DFT results

[PBEsol ΔSCF on r2SCAN+rVV10 geometries] hydroxylated m-ZrO2(-111) slab with 4.5 bridge-bonded OH per nm² of surface, surface Zr atom (bonded to 6 O; 1.4 Å below the adsorbate-free surface's top heavy atom) beside intact adsorbed acetone, adsorbed at an areal density of 0.75/nm² (remark: its lab check passed, but had no case like this; a bond of the surface opens; less sure for a transition metal in a compound): Zr 3d5/2 BE shift from the substrate signal = 0.35 eV
[HISS] O dangling bond (backed by one Si) with added H near the interface of amorphous SiO2 on monolayer MoS2, at a depth of 0.5 Å in amorphous SiO2 from interface 1 (remark: one site in one model; a lower structure may be missing; the same calculation in HSE06 missed its lab check): binding energy relative to a free H atom, positive if bound, Fermi level at the conduction-band bottom of 1L MoS2 = 3.97 eV
[r²SCAN] amorphous InGaZnO4 with a low mass density of 5.24 g cm⁻³, In atom (with a share of the trapped electrons; neighbours O at 2.09, 2.19, 2.21 and 2.57 Å; nearest metal In at 2.74 Å; 1.56 Å from the defect) at an O vacancy with one H 3.9 Å away (charge -1; as H on metal; the missing O was bonded to 2 In and 1 Ga; the metals nearest to the vacant site are In at 1.6 Å, In at 2.0 Å, In at 2.9 Å, In at 3.5 Å and Ga at 3.5 Å) (remark: not checked against measurements; a learned potential made the glass; metals trap two of the electrons, and in HSE06 such forms are almost never as stable as charge +1; without the cell's charged background, about 0.2 eV higher per unit of positive charge; with the core hole its sign may differ): initial-state ΔBE(In 1s) vs. the In mean in the defect-free film = 0.32 eV, initial-state In 1s core-level binding energy shift relative to the same atom in the defect-free structure = -0.02 eV
[harmonic transition-state theory on RPBE//rev-vdW-DF2] the reaction Ru(CH3)Cp(CO)2* → RuCp(CO)2* + CH3* on Ru(0001) precovered with 7.5 NH per nm², 1.59 nm² cell (remark: the layer has a lower arrangement that the search missed; may be too fast, as any rise to the separated fragments isn't counted; the reactant is unbound in this method, so this means little): log₁₀ of the forward rate constant k_f (s⁻¹) at 200 °C = 2.3, log₁₀ of the forward rate constant k_f (s⁻¹) at 300 °C = 4.1, log₁₀ of the forward rate constant k_f (s⁻¹) at 400 °C = 5.4
[PBEsol] TiN [Fm-3m], B step (close-packed, with a triangular microfacet) on the Ti-ended (111) surface, unreconstructed, one layer high, from the vicinal (331) surface with terraces 6.0 Å wide, second lowest-energy edge termination in PBEsol at midway chemical potentials, whose least coordinated atom is Ti with 2 neighbours, with 0.33 fewer N atoms per period than the crystal and its terraces would have (remark: the same calculation in r2SCAN+rVV10 missed its lab check; the unreconstructed terrace may be unstable against steps): step energy per repeat unit at the midpoint of the pure-element chemical potential limits = 864 meV, step line energy at the midpoint of the chemical potential range bounded by the pure elements = 290.1 meV/Å, step energy per repeat unit under Ti-rich conditions (Δμ_Ti = 0 relative to elemental Ti) = 216 meV, step energy per repeat unit under N-rich conditions (Δμ_N = 0 relative to elemental N) = 1512 meV
[HSE06] HfZrO4 (HZO) [Pc], La-W pair (La(Zr)–W(Hf)), polar orthorhombic phase, Hf and Zr in alternate (001) planes, charge 0, spin 1/2, about C1 symmetry, nucleus: O with 1 W at 1.98 Å, 2 Zr at 2.15 to 2.27 Å and 1 Hf at 2.38 Å, 1.98 Å from the atom with the most spin: smallest-magnitude principal value of the ¹⁷O hyperfine tensor = 4.77 MHz, oxygen-17 hyperfine interaction tensor eigenvalue with the middle absolute value = 7.43 MHz, ¹⁷O A-tensor eigenvalue of largest magnitude = -7.81 MHz, core correction A_1c to the ¹⁷O Fermi-contact hyperfine coupling = 1.02 MHz
[LDA] planar-constrained hexagonal h-ZnS with 8.33% of the cations replaced by Mg, fully relaxed, single Zn44Mg4S48 SQS (remark: not checked against measurements): total energy relative to the wurtzite structure = 331.4 meV per formula unit
[PBEsol] Cu [Fm-3m], ordered alloy with Te on 1 of 16 Cu sites, neutral Cu15Te cell of symmetry Im-3m, in tension along [110], other stresses relaxed (remark: not checked against measurements; earlier instabilities weren't tested): ideal tensile strength (first maximum of the true stress) = 3.91 GPa, nominal tensile strain at the stress maximum = 7.5 %, solute-induced relative change in the host's ideal strength in tension = -31.1 %
[r2SCAN+rVV10] bare anatase TiO2 (001) slab, etch step CH3F(g) → CH3 (on 1 O) + F (on 1 Ti), with the surface's Ti-O parted (CH3F breaking its C-F bond), surface area of 1.28 nm² per cell (remark: not checked against measurements; a higher saddle may lie on the way; the saddle covers only a later part of the step; the saddle covers only part of the step; the surface is metastable, as it has a lower form): reverse reaction barrier = 3.11 eV
[r²SCAN] non-crystalline In2O3, In atom (bonded to 5 O; 2.76 Å from the defect) at interstitial H (charge -1; as H on metal; nearest metals In at 1.9 Å, In at 2.8 Å, In at 2.8 Å, In at 3.1 Å and In at 3.5 Å) (remark: not checked against measurements; a learned potential made the glass; usually not the lowest form at this charge; without the cell's charged background, about 0.2 eV higher per unit of positive charge; with the core hole its sign may differ): initial-state ΔBE(In 1s) vs. the In mean in the defect-free film = -0.45 eV, initial-state In 1s core-level binding energy shift relative to the same atom in the defect-free structure = -0.06 eV
[dielectric-dependent range-separated hybrid r2SCAN] an adatom of Mn on free-standing monolayer 2H-WS2 (remark: such values missed their lab check): (+1/+2) thermodynamic transition level above the valence band edge = -0.25 eV, (+1/+2) thermodynamic transition level below the conduction band edge = 3.18 eV, CTL (+2/+1) w.r.t. vacuum = -6.68 eV, (0/+1) thermodynamic transition level above the valence band edge = 2.15 eV, (0/+1) thermodynamic transition level below the conduction band edge = 0.78 eV, CTL (+1/0) w.r.t. vacuum = -4.29 eV
[ωB97M-V/SMD//B3LYP-D4] H3O⁺-assisted cleavage of the Ge–Si bond by HF in water for the GeH2(SiH3)-SiH3 cluster model of SiGe, microsolvated with 3 more H2O, 1 mol/L etchant, pre-formed etchant complex, dissociative pathway (remark: this method missed its lab check; no saddle was found, so a constrained structure stands in for it): ΔG(TS2) vs. separated reactants (Ge–F formation, 2 H transfers, 25 °C) = 140.0 kJ mol⁻¹